DFT results

crystal; case; theory; remark; shortest edge length of the pseudo-cubic unit cell [Å]; pseudocubic lattice parameter b_pc, with a_pc ≤ b_pc ≤ c_pc [Å]; longest cell edge in the pseudocubic setting [Å]
titanium-doped o-Hf0.5Zr0.5O2 (Pbcn), dopant content 12.5% of cation sites; 0 GPa, Hf14Zr14Ti4O64 quasirandom supercell, single configuration; PBEsol; not checked against measurements; 4.903; 5.153; 5.651